compound  case  functional  remark  result
amorphous In-Zn mixed oxide with a molar In-to-Zn ratio of 2:1  metal atom (of those within 4 Å) whose 1s level changes most at interstitial H (charge +1)  r²SCAN ΔSCF  not checked against measurements; a learned potential made the glass; some sites include a lasting rearrangement of the glass  scatter (1σ) of the core-level In 3d binding-energy shift (over 4 sites where that is In) 0.17 eV; scatter (1σ) of the core-level Zn 2p binding-energy shift (over 4 sites where that is Zn) 0.21 eV
amorphous In-Ga-Zn oxide (In:Ga:Zn = 4:1:1)  metal atom (of those within 4 Å) whose 1s level changes most at interstitial H (charge +1)  r²SCAN ΔSCF  not checked against measurements; a learned potential made the glass; some sites aren't minima in HSE06; some sites include a lasting rearrangement of the glass  scatter (1σ) of the core-level In 3d binding-energy shift (over 13 sites where that is In) 0.27 eV
In-Ga-Zn oxide (amorphous, 1:1:2 metal atomic ratio)  metal atom (of those within 4 Å) whose 1s level changes most at an O vacancy (charge +2)  r²SCAN ΔSCF  not checked against measurements; a learned potential made the glass; most sites include a lasting rearrangement of the glass  scatter (1σ) of the core-level In 3d binding-energy shift (over 6 sites where that is In) 0.39 eV
In-Ga-Zn oxide (amorphous, 1:3:2 metal atomic ratio)  metal with a share of the trapped electrons at an O vacancy holding one H (charge -1; with two electrons trapped on metals)  LAK ΔSCF on r²SCAN geometries  not checked against measurements; a learned potential made the glass; some sites may ionize in a larger cell; some sites include a lasting rearrangement of the glass; most sites are probably less stable than at charge +1  scatter (1σ) of the core-level In 3d binding-energy shift (over 10 sites where that is In) 0.27 eV
In-Ga-Zn oxide (amorphous, 5:1:3 metal atomic ratio)  metal atom (of those within 4 Å) whose 1s level changes most at interstitial H (charge +1)  r²SCAN ΔSCF  not checked against measurements; a learned potential made the glass; some sites include a lasting rearrangement of the glass  scatter (1σ) of the core-level In 3d binding-energy shift (over 8 sites where that is In) 0.26 eV
amorphous In-Ga oxide (In:Ga = 3:1)  metal atom (of those within 4 Å) whose 1s level changes most at interstitial H (charge +1)  HSE06 ΔSCF on r²SCAN geometries  not checked against measurements; a learned potential made the glass; some sites include a lasting rearrangement of the glass  scatter (1σ) of the core-level In 3d binding-energy shift (over 12 sites where that is In) 0.33 eV
In-Ga-Zn oxide (amorphous, 5:1:6 metal atomic ratio)  metal with a share of the trapped electrons at interstitial H (charge -1; with two electrons trapped on metals)  r²SCAN ΔSCF  not checked against measurements; a learned potential made the glass; most sites may ionize in a larger cell; some sites aren't minima in HSE06; most sites include a lasting rearrangement of the glass; most sites are probably less stable than at charge +1  scatter (1σ) of the core-level In 3d binding-energy shift (over 17 sites where that is In) 0.18 eV; scatter (1σ) of the core-level Zn 2p binding-energy shift (over 7 sites where that is Zn) 0.31 eV
amorphous InGaZnO4  nearest metal to an H on metal at an O vacancy holding two H (charge +2)  r²SCAN ΔSCF  not checked against measurements; a learned potential made the glass; some sites aren't minima in HSE06  scatter (1σ) of the core-level In 3d binding-energy shift (over 4 sites where that is In) 0.25 eV
amorphous In-Zn mixed oxide with a molar In-to-Zn ratio of 5:1  nearest metal to an H on metal at interstitial H (charge -1)  LAK ΔSCF on r²SCAN geometries  not checked against measurements; a learned potential made the glass; some sites include a lasting rearrangement of the glass; most sites probably have a lower form  scatter (1σ) of the core-level In 3d binding-energy shift (over 7 sites where that is In) 0.39 eV
In-Ga-Zn oxide (amorphous, 10:1:1 metal atomic ratio)  metal with a share of the trapped electrons at interstitial H (charge -1; with two electrons trapped on metals)  LAK ΔSCF on r²SCAN geometries  not checked against measurements; a learned potential made the glass; most sites may ionize in a larger cell; some sites aren't minima in HSE06; most sites include a lasting rearrangement of the glass; most sites are probably less stable than at charge +1  scatter (1σ) of the core-level In 3d binding-energy shift (over 23 sites where that is In) 0.24 eV
amorphous-phase In2O3  metal atom (of those within 4 Å) whose 1s level changes most at an O vacancy (charge +2)  LAK ΔSCF on r²SCAN geometries  not checked against measurements; a learned potential made the glass; some sites aren't minima in HSE06; some sites include a lasting rearrangement of the glass  scatter (1σ) of the core-level In 3d binding-energy shift (over 16 sites where that is In) 0.27 eV
In-Ga-Zn oxide (amorphous, 3:1:2 metal atomic ratio)  metal atom (of those within 4 Å) whose 1s level changes most at an O vacancy (charge +2)  LAK ΔSCF on r²SCAN geometries  not checked against measurements; a learned potential made the glass; some sites include a lasting rearrangement of the glass  scatter (1σ) of the core-level In 3d binding-energy shift (over 12 sites where that is In) 0.23 eV; scatter (1σ) of the core-level Zn 2p binding-energy shift (over 9 sites where that is Zn) 0.17 eV
In-Ga-Zn oxide (amorphous, 3:2:1 metal atomic ratio)  nearest metal to an H on metal at interstitial H (charge -1)  r²SCAN ΔSCF  not checked against measurements; a learned potential made the glass; some sites aren't minima in HSE06; most sites probably have a lower form  scatter (1σ) of the core-level In 3d binding-energy shift (over 4 sites where that is In) 0.23 eV
In-Ga-Zn oxide (amorphous, 4:2:3 metal atomic ratio)  nearest metal to an H on metal at interstitial H (charge -1)  r²SCAN ΔSCF  not checked against measurements; a learned potential made the glass; some sites include a lasting rearrangement of the glass; most sites probably have a lower form  scatter (1σ) of the core-level In 3d binding-energy shift (over 14 sites where that is In) 0.20 eV; scatter (1σ) of the core-level Zn 2p binding-energy shift (over 7 sites where that is Zn) 0.18 eV
In-Ga-Zn oxide (amorphous, 3:1:1 metal atomic ratio)  metal with a share of the trapped electrons at interstitial H (charge -1; with two electrons trapped on metals)  LAK ΔSCF on r²SCAN geometries  not checked against measurements; a learned potential made the glass; most sites may ionize in a larger cell; most sites include a lasting rearrangement of the glass; most sites are probably less stable than at charge +1  scatter (1σ) of the core-level In 3d binding-energy shift (over 17 sites where that is In) 0.26 eV
amorphous In-Ga mixed oxide with a molar In-to-Ga ratio of 1:2  metal with a share of the trapped electrons at interstitial H (charge -1; with two electrons trapped on metals)  LAK ΔSCF on r²SCAN geometries  not checked against measurements; a learned potential made the glass; some sites may ionize in a larger cell; most sites include a lasting rearrangement of the glass; most sites are probably less stable than at charge +1  scatter (1σ) of the core-level In 3d binding-energy shift (over 12 sites where that is In) 0.40 eV
amorphous In-Zn mixed oxide with a molar In-to-Zn ratio of 1:1  nearest metal to an H on metal at an O vacancy holding one H (charge +1)  HSE06 ΔSCF on r²SCAN geometries  not checked against measurements; a learned potential made the glass; some sites include a lasting rearrangement of the glass  scatter (1σ) of the core-level In 3d binding-energy shift (over 6 sites where that is In) 0.31 eV; scatter (1σ) of the core-level Zn 2p binding-energy shift (over 6 sites where that is Zn) 0.12 eV
In-Ga-Zn oxide (amorphous, 2:1:2 metal atomic ratio)  metal atom (of those within 4 Å) whose 1s level changes most at interstitial H (charge +1)  HSE06 ΔSCF on r²SCAN geometries  not checked against measurements; a learned potential made the glass; some sites include a lasting rearrangement of the glass  scatter (1σ) of the core-level In 3d binding-energy shift (over 6 sites where that is In) 0.19 eV
In-Ga-Zn oxide (amorphous, 2:3:1 metal atomic ratio)  metal with a share of the trapped electrons at interstitial H (charge -1; with two electrons trapped on metals)  LAK ΔSCF on r²SCAN geometries  not checked against measurements; a learned potential made the glass; most sites may ionize in a larger cell; some sites include a lasting rearrangement of the glass; most sites are probably less stable than at charge +1  scatter (1σ) of the core-level In 3d binding-energy shift (over 7 sites where that is In) 0.28 eV
In-Ga-Zn oxide (amorphous, 1:4:1 metal atomic ratio)  metal with a share of the trapped electrons at interstitial H (charge -1; with two electrons trapped on metals)  r²SCAN ΔSCF  not checked against measurements; a learned potential made the glass; some sites may ionize in a larger cell; most sites include a lasting rearrangement of the glass; most sites are probably less stable than at charge +1  scatter (1σ) of the core-level In 3d binding-energy shift (over 9 sites where that is In) 0.29 eV